{"formula": "cesium lithium molybdenum bromide (CsLiMoBr₆)", "sg": "C2", "xc": "r2SCAN+U+rVV10", "occupation n_5p per Cs atom": 6.0, "mean energy of the filled cesium 5p states measured from the valence band edge [eV]": -6.99, "occupation n_4d per Mo atom": 4.5, "mean energy of the filled molybdenum 4d states measured from the valence band edge [eV]": -3.02, "occupation n_4p per Br atom": 5.4, "mean energy of the filled bromine 4p states measured from the valence band edge [eV]": -1.62}
{"formula": "KNa2PtO2", "sg": "Pnnm", "xc": "r2SCAN", "E_above_hull [meV per atom]": 49, "cohesion energy [eV per atom]": 3.54, "D_calc [g/cm^3]": 4.83, "formation enthalpy with spin-orbit coupling [eV per atom]": -1.140}
{"formula": "Sc-Mg-Rh compound Sc₂Mg₂Rh", "sg": "I4/mmm", "xc": "r2SCAN", "imaginary part of the interband dielectric function at 0.5 eV": 66, "imaginary part of the interband dielectric function at 0.75 eV": 46, "imaginary part of the interband dielectric function at 1 eV": 31, "imaginary part of the interband dielectric function at 1.25 eV": 28, "imaginary part of the interband dielectric function at 1.5 eV": 22, "imaginary part of the interband dielectric function at 2 eV": 16}
{"formula": "C₁₀H₇NO₂", "sg": "P1̄", "xc": "r2SCAN+rVV10", "conduction-band effective mass at 13° from the a axis [m_e]": 3.6, "electron effective mass m* along a direction tilted 23° from the reciprocal axis b* [m_e]": 6.8, "electron effective mass at 16° from the normal to the ab plane [m_e]": 12}
{"formula": "La-Au-Sn compound La₂AuSn₃", "sg": "Fmmm", "xc": "r2SCAN", "closest Au–Sn contact distance [Å]": 2.64, "closest La–Sn contact distance [Å]": 3.48}
{"formula": "Ca-Y-Pt compound CaYPt₁₀", "sg": "Pmmm", "xc": "r2SCAN", "occupation n_4d per Y atom": 1.8, "normalized first moment of the occupied Y 4d projected density of states about E_F [eV]": -3.29, "occupation n_5d per Pt atom": 9.0, "normalized first moment of the occupied Pt 5d projected density of states about E_F [eV]": -3.38}
{"formula": "Na₂Cu(SO₄)₂·6H₂O", "sg": "P2₁/c", "xc": "r2SCAN", "electron DOS effective mass [m_e]": 21, "effective density of states for electrons at room temperature [cm^-3]": 2.4e+21, "ΔE to next CB (same spin) [eV]": 0.00, "energy of the opposite-spin conduction band minimum above the CBM [eV]": 3.00, "m*_DOS,h [m_e]": 14, "effective density of states at the valence band edge at room temperature [cm^-3]": 1.3e+21}
{"formula": "BiSbTe3", "sg": "R3m", "observed": "BiSbTe3 (R-3m): hole mass = 0.14 m_e (single crystal, cyclotron mass, field normal to sample surface, p-type metallic sample, Shubnikov-de Haas oscillations)", "xc": "r2SCAN+rVV10", "electron DOS effective mass [m_e]": 0.20, "effective density of states for electrons at room temperature [cm^-3]": 2.3e+18, "energy difference between the first and second conduction bands [eV]": 0.18, "effective mass (holes) [m_e]": 0.20, "m*_DOS,h [m_e]": 0.20, "effective density of states at the valence band edge at room temperature [cm^-3]": 2.3e+18}
{"formula": "rubidium strontium chloride (Rb₆SrCl₈)", "sg": "Fm3̄m", "xc": "r2SCAN+rVV10", "E_above_hull [meV per atom]": 24, "cohesion energy [eV per atom]": 3.56, "D_calc [g/cm^3]": 2.64}
{"formula": "Mg-Pd-Al compound MgPd₂Al₂", "sg": "P3̄m1", "xc": "r2SCAN", "Drude plasma frequency [eV]": 6.68, "root-mean-square Fermi velocity [×10⁵ m/s]": 9.19, "product of electrical resistivity ρ and carrier mean free path λ [×10⁻¹⁶ Ω m²]": 10.5, "plasma frequency along the direction where it is lowest [eV]": 6.67, "largest intraband plasma frequency [eV]": 6.69, "best-axis ρλ [×10⁻¹⁶ Ω m²]": 10.4}
{"formula": "Cs₂LiAsO₄", "sg": "Cmc2₁", "xc": "r2SCAN", "E_above_hull [meV per atom]": 0.0, "cohesion energy [eV per atom]": 4.09, "D_calc [g/cm^3]": 4.55}
{"formula": "Ca-Ti-Rh compound CaTi₂Rh₂", "sg": "I4/mmm", "xc": "r2SCAN", "400–700 nm absorption cross section per volume of a sphere in water in the small-particle limit [μm²/μm³]": 13, "700–1350 nm absorption cross section per volume of a sphere in water in the small-particle limit [μm²/μm³]": 6.2}